Simulation summary

PET-OMat-S (machine-learned potential) run on RbKBrI (space group P4/mmm), (110) surface, 10.6 Å film finished: surface energy = 0.08 J/m²
GGA-PBE run on InGaN2 (space group Pmc21), (010) surface, 5.9 Å film finished: surface energy = 1.27 J/m²
GGA-PBE run on NiSi2 (space group Fm-3m), (111) surface, 15.7 Å film finished: surface energy = 1.02 J/m²
DFT-LDA run on Fe3Al (space group Fm-3m), (110) surface, 8.1 Å film (remark: doubtful: it includes the strain energy of another functional's geometry) finished: surface energy = 2.69 J/m²